Simulation summary

## barium palladium antimonide (BaPdSb2) (#63)
HSE06 results
calculated band gap: 0.00 eV

## SrCa2Pt9 intermetallic (#166), in the SrCa2Ni9 lattice
r2SCAN results
calculated band gap: 0.00 eV

## Pd3Ag2 (P4/mmm), +2% biaxial strain in the (001) plane, other dimensions held
HSEsol results
calculated band gap: 0.00 eV

## monoclinic HfO2 (#14)
GW (G0W0 from PBE) results
calculated band gap: 5.65 eV
observed: band gap 5.8 eV (monoclinic)

## ZrAs2O6F2 (P-3m1), +1.2% uniaxial strain along [0001]
HSE06+D3 results
calculated band gap: 5.89 eV

## VNb2Mn3 (I4/mmm), on the lattice of TaNb2Mn3
BEEF-vdW results
calculated band gap: 0.00 eV

## Sc2Fe2CSn2 (#12), non-spin-polarized
MVS results
calculated band gap: 0.00 eV

## C28H14O6 (P21/c), at 2 GPa
r²SCANh results
calculated band gap: 1.04 eV

## Zr6In2N (P4/mmm), on the lattice of Ti6In2N
HSE06 results
calculated band gap: 0.00 eV

## magnesium tin lead selenide (MgSn3PbSe5) (#8), +1% [001] uniaxial strain
optPBE-vdW results
calculated band gap: 0.23 eV

## Rb2TlCl5 (I4mm), on the lattice of Cs2TlCl5
r²SCAN+D3(BJ) results
calculated band gap: 2.83 eV

## Ga2B3N5 (Cm), -0.75% biaxial strain in the (010) plane
GW (G0W0 from r²SCAN) results
calculated band gap: 4.38 eV

## CrPt5 intermetallic (#6), -1.2% [010] uniaxial strain
HSE03 results
calculated band gap: 0.00 eV

## yttrium gallium oxide (YGaO3) (#221)
LDA results
calculated band gap: 2.71 eV

## Ba6Pt5O15 (R32), on the lattice of Ba6Ni5O15
HSE06 results
remark: doubtful: a missing or small moment may come from starting with too little spin, or none
calculated band gap: 0.00 eV

## CdZn2HgS4 (I-4)
HSE06 results
calculated band gap: 2.08 eV

## Ba2InSbP (#11), at 2 GPa
HSE03 results
calculated band gap: 0.00 eV

## C3H5Cl5NNb (#33)
rVV10 results
calculated band gap: 2.36 eV

## C6H4BrNO (#4), at 2 GPa
B3LYP results
calculated band gap: 2.90 eV

## Rb2Ag2HfSe4 (C222)
evGW0@PBEsol results
calculated band gap: 2.76 eV

## atokite (Pd3Sn), (001) biaxial strain, ε = -1%
HSE06 results
calculated band gap: 0.00 eV

## CS2 (#136), at 1.5 GPa
HSE06 results
calculated band gap: 3.21 eV

## ZrSi2-type HfGe2
M06-SX results
calculated band gap: 0.00 eV
observed: band gap 0 eV (a metal, no gap)

## Ge10H16O5 (#1), at 2 GPa
DD-r²SCANH results
calculated band gap: 4.94 eV